| formula | space group | system | functional | remark | result |
|---|---|---|---|---|---|
| trigonal Ir₂LaMgGe₂ | P3̄m1, no. 164 | - | r2SCAN | - | formation energy from the elements -0.70 eV per atom |
| monoclinic Cu₈Ni₃Pt₅ | C2/m, no. 12 | - | r2SCAN | - | average DOS within approximately ±0.4 eV of the Fermi level 0.710 states/eV per atom |
| tetragonal In₂PdRh | P4/mmm, no. 123 | Cd_{In} defect, 1-in-16 replacement | optB88-vdW | - | average DOS within approximately ±0.4 eV of the Fermi level 0.434 states/eV per atom |
| trigonal Cu₇Ag₂ | P3̄1m, no. 162 | (112̄0) facet, 9.1 Å thick | HSE06 | doubtful | work function φ 4.34 eV |
| monoclinic SnGaY₂Ge | P2₁/m, no. 11 | - | HSE06 | - | average DOS within approximately ±0.4 eV of the Fermi level 0.402 states/eV per atom |
| cubic Cs₃SO₄F | P4̄3m, no. 215 | - | G0W0+BSE | - | lowest direct exciton binding energy 1.367 eV; n_BSE(589 nm) 1.547 |
| rhombohedral GaS | R3̄m, no. 166 | vanadium-on-S substitution, 7.14% V-doped | rVV10 | doubtful: the run may have ended in a false, metastable or unconverged electronic or spin state | total spin moment ms of the cell 1 μ_B; largest on-site spin moment 1.302 μ_B |
| cubic AuMoTi₂ | Fm3̄m, no. 225 | - | HSE06 | - | average DOS within approximately ±0.2 eV of the Fermi level 0.767 states/eV per atom; mean magnitude of the group velocity on the Fermi surface 3.758 10⁵ m/s |
| rhombohedral CrHf₄N₅ | R3̄m, no. 166 | neutral Va_{Cr} defect, 40-atom supercell, elemental reference states | PET-OMat-S (machine-learned potential) | - | formation energy E_f -0.19 eV |
| Ta2V3Co | R-3m | neutral Co-on-V antisite, 24-atom cell, from the pure elements | HSE06 | doubtful: it includes the strain energy of another functional's geometry | formation energy E_f 0.50 eV |
| Si5C3 | I-42m | neutral C vacancy (site 1 of 2), 40-atom cell | r2SCAN | - | total spin moment ms of the cell 2 μ_B; largest on-site spin moment 0.094 μ_B |
| Sc2Rh5B2Ge | P4/mbm | - | HSE06 | - | average DOS within approximately ±0.4 eV of the Fermi level 0.172 states/eV per atom |
| monoclinic Al₄W | Cm, no. 8 | Sb_{W} defect (11-fold site), 1-in-6 replacement | N12 | - | average DOS within approximately ±0.4 eV of the Fermi level 0.296 states/eV per atom |
| 1T-TiSe2 | P-3m1 | Sc substituting for Ti, 1 in 9 | rev-vdW-DF2 | - | average DOS within approximately ±0.4 eV of the Fermi level 0.283 states/eV per atom |
| tetragonal WO₃ | P4̄2₁m, no. 113 | Ge_{W} defect, 1-in-8 replacement | TASK | - | total spin moment ms of the cell 2 μ_B; largest on-site spin moment 0.830 μ_B |
| orthorhombic V₂WNbS₈ | Pmm2, no. 25 | neutral Va_{S} defect (next to 1 V and 2 W), 24-atom supercell, elemental reference states | vdW-DF-cx | doubtful: it includes the strain energy of another functional's geometry | formation energy E_f 3.85 eV |
| monoclinic Sc₄SiTe₃ | P2/c, no. 13 | neutral Sc_{Te} defect (site 2 of 3), 32-atom supercell, elemental reference states | PET-OMAD-S (machine-learned potential) | - | formation energy E_f 4.63 eV |
| hexagonal Bi₅TiLa₃ | P6₃/mcm, no. 193 | Ca_{La} defect, 1-in-12 replacement | PBEsol | - | average DOS within approximately ±0.4 eV of the Fermi level 0.411 states/eV per atom |
| cubic perovskite VCsF₃ | - | neutral Hᵢ defect, 30-atom host supercell | r2SCAN | - | total spin moment ms of the cell 1 μ_B; largest on-site spin moment 2.458 μ_B |
| monoclinic ThBrCl | P2₁/m, no. 11 | - | r²SCAN+D3(BJ) | - | formation energy from the elements -1.99 eV per atom |
| CrVO4-type VInO₄ | - | Ga_{V} defect, 1-in-6 replacement | PBEsol | - | total spin moment ms of the cell 2 μ_B; largest on-site spin moment 0.642 μ_B |
| Ba3PbSn2O9 | P-3m1 | - | r2SCAN | - | cell length a 5.914 angstrom; cell parameter along the c axis 7.248 angstrom |
| trigonal Sn₆MgBa₂ | P3̄m1, no. 164 | - | HISS | - | calculated VBM–CBM gap 0.00 eV |
| Zn6GeO8 | Fm-3m | - | MACE-MPA-0 (machine-learned potential) | - | mean atomic volume 10.8 Å^3/atom |
| monoclinic Sn₂V₂SSe₇ | Cm, no. 8 | - | rVV10 | - | formation energy from the elements -0.44 eV per atom |
| tetragonal Al₄InAg₃La₂ | P4̄m2, no. 115 | Li_{Ag} defect (5-fold site), 1-in-12 replacement | r2SCAN | - | average DOS within approximately ±0.4 eV of the Fermi level 0.440 states/eV per atom |
| orthorhombic Sn₄As₃S | Cmmm, no. 65 | neutral S_{Sn} defect (next to 5 As and 1 S), 32-atom supercell, elemental reference states | HSE06 | doubtful: it includes the strain energy of another functional's geometry | formation energy E_f 0.76 eV |
| α-AuTi | - | Bi_{Au} defect, 25% Bi-doped | LAK | - | average DOS within approximately ±0.4 eV of the Fermi level 0.930 states/eV per atom |
| TaCo2P2 | P-3m1 | As substituting for P, 1 in 12 | optB88-vdW | - | average DOS within approximately ±0.4 eV of the Fermi level 0.594 states/eV per atom |
| orthorhombic BeRbCl₃ | Cmc2₁, no. 36 | (010) facet, 6.9 Å thick | PET-OMAD-S (machine-learned potential) | - | γ_surf 0.09 J/m2 |
| tetragonal PbCs₂Cl₂At₂ | I4/mmm, no. 139 | (100) facet, 11.3 Å thick | PBEsol | - | γ_surf 0.13 J/m2 |
| trigonal Zr₆CN | P3̄1c, no. 163 | - | r²SCAN+SOC | - | average DOS within approximately ±0.4 eV of the Fermi level 0.816 states/eV per atom |